Computed values

[HSE06] (100) Sr₂Cu₂Zn surface (Immm), film thickness 6.3 Å: work function = 2.64 eV
[PBEsol] ZrSeTe, sheet: work function = 4.96 eV
[HSE06] HfIrIn (P-62m), (10-10) surface, 8.8 Å film: work function = 4.16 eV
[vdW-DF] WPtCu (P4/nmm), (100) surface, 4.1 Å film: work function = 4.29 eV
[HSE06] (010) Hf₂TiMoN₂ surface (Amm2), film thickness 3.7 Å: work function = 3.68 eV
[r2SCAN] (11-20) Zr₄C₂TeSe surface (P-6m2), film thickness 5.2 Å: work function = 3.74 eV
[vdW-DF-C09] LaYIrGa, (010)-cut slab, approximately 10 Å thick, indexed in the ordered unit cell, with Al on the outermost Ga sites: work function = 2.49 eV
[PBEsol] Sc6Cu5Zn (Cmmm), (010) surface, 20.5 Å film: work function = 3.60 eV
[HSE06] Sr4Mg3Al (P4/mmm), (110) surface, 14.3 Å film: work function = 2.78 eV
[r2SCAN] (100) BaAuAgGe₂ surface (I-4m2), film thickness 6.9 Å: work function = 3.65 eV
[r2SCAN] Sc3Ru2NiSn3 (P-62m), (10-10) surface, 12.8 Å film: work function = 3.93 eV
[MS0] (100) BaMg₂AgZn surface (I4mm), film thickness 4.6 Å: work function = 2.75 eV